Computed values

formula	symmetry	case	functional	remark	result
F6 In1 Na1 Rb2	I4/m	biaxially strained by +3.6% in the (110) plane	r²SCAN	-	lowest optical phonon at the zone centre (negative if imaginary) 18.73 cm⁻¹; mean electronic relative permittivity 2.050; long-wavelength refractive index (mean over directions) 1.432
Be1 Cd2 Te3	P3m1	biaxially strained by -2.4% in the (0001) plane	PBEsol	-	lowest optical phonon at the zone centre (negative if imaginary) 19.43 cm⁻¹
Ca5 O6 V1	C2/m	-	HSE06	not the ground state	lowest optical phonon at the zone centre (negative if imaginary) 185.8 cm⁻¹
Al1 As3 Ga3 P1	Amm2	biaxially strained by +0.75% in the (001) plane	PET-OMAD-S+D3(BJ) (machine-learned potential)	-	lowest optical phonon at the zone centre (negative if imaginary) 51.00 cm⁻¹
Ga2 Sr1 Y1 Zn2	P-3m1	-	PET-OMat-S (machine-learned potential)	-	lowest optical phonon at the zone centre (negative if imaginary) 75.33 cm⁻¹
ZrRhP	F-43m	-	BLYP	-	lowest optical phonon at the zone centre (negative if imaginary) 214.5 cm⁻¹
Hg2Te2Se3S	Cm	-0.75% biaxial strain in the (001) plane	PET-OMat-S+D3(BJ) (machine-learned potential)	-	lowest optical phonon at the zone centre (negative if imaginary) 39.66 cm⁻¹
Ca2 O10 Si1 Sn1 Ti2	C2	-	PET-OMAD-S (machine-learned potential)	-	lowest optical phonon at the zone centre (negative if imaginary) -129.8 cm⁻¹
K3RbBr4	Cmmm	on the lattice of K3RbCl4	r²SCAN	-	lowest optical phonon at the zone centre (negative if imaginary) 30.10 cm⁻¹; mean electronic relative permittivity 2.612; long-wavelength refractive index (mean over directions) 1.616
Cr1 Zr4	R-3m	-	MACE-MPA-0 (machine-learned potential)	-	lowest optical phonon at the zone centre (negative if imaginary) 85.28 cm⁻¹
Rb1 Te2 Y1	P-3m1	-	SG4	-	lowest optical phonon at the zone centre (negative if imaginary) 57.13 cm⁻¹; mean electronic relative permittivity 6.773; long-wavelength refractive index (mean over directions) 2.602
zinc-blende ZnSe	F-43m	+3% uniaxial strain along [001]	LDA	-	lowest optical phonon at the zone centre (negative if imaginary) 214.3 cm⁻¹
hexagonal-diamond germanium	-	uniaxial ε_[1-100] = +2%, ε⊥ = 0	MACE-MPA-0 (machine-learned potential)	-	lowest optical phonon at the zone centre (negative if imaginary) 76.34 cm⁻¹
molybdenum dichloride dioxide (MoO₂Cl₂)	Cc	-	rVV10	-	lowest optical phonon at the zone centre (negative if imaginary) 51.14 cm⁻¹
Ni5Al3	Cmmm	+3% biaxial strain in the (010) plane, other dimensions held	EAM (force field)	-	lowest optical phonon at the zone centre (negative if imaginary) 100.6 cm⁻¹
ordered Ge₀.₂₅Si₀.₇₅	P-6m2	keeping the SnSi₃ lattice	PBEsol	-	lowest optical phonon at the zone centre (negative if imaginary) 71.33 cm⁻¹
Ag1 Bi1 Ge1	P3m1	keeping the AuGeBi lattice	PET-OMat-S (machine-learned potential)	doubtful: it relaxed to a cell whose proportions differ from the given one's by over 8%	lowest optical phonon at the zone centre (negative if imaginary) 54.19 cm⁻¹
Hg2Zn3STe4	R3m	-	r²SCAN	doubtful: differences from other cells or methods may come from unequal k-meshes, smearings or other settings	lowest optical phonon at the zone centre (negative if imaginary) 17.75 cm⁻¹
Ge4 Pb1 Sn1	Imm2	+4.5% shear deformation between [010] and [100]	r²SCAN	-	lowest optical phonon at the zone centre (negative if imaginary) 34.85 cm⁻¹
NaSrCaInBr6	R3	on the lattice of NaCaCdInBr6	PBEsol	-	lowest optical phonon at the zone centre (negative if imaginary) 37.85 cm⁻¹; mean electronic relative permittivity 3.697; long-wavelength refractive index (mean over directions) 1.923; birefringence (extraordinary less ordinary index) -0.038
MgPb2I6	C2/m	-1.5% uniaxial strain along [010]	rVV10	-	lowest optical phonon at the zone centre (negative if imaginary) 13.50 cm⁻¹
Au1 Cl3 Cs1 K3	Pm-3m	-	PBEsol	-	lowest optical phonon at the zone centre (negative if imaginary) 24.44 cm⁻¹; mean electronic relative permittivity 2.739; long-wavelength refractive index (mean over directions) 1.655; birefringence (extraordinary less ordinary index) 0.000
P1 S3 Sn1	R-3	-3% axial strain in the [11-20] direction	r²SCAN+rVV10	doubtful: the cells may differ in a second way, such as a distortion that only some of them made, so their differences needn't come from the stated change	lowest optical phonon at the zone centre (negative if imaginary) 37.21 cm⁻¹
InGaTe	P3m1	+2% uniaxial strain along [0001]	PBEsol	-	lowest optical phonon at the zone centre (negative if imaginary) 73.02 cm⁻¹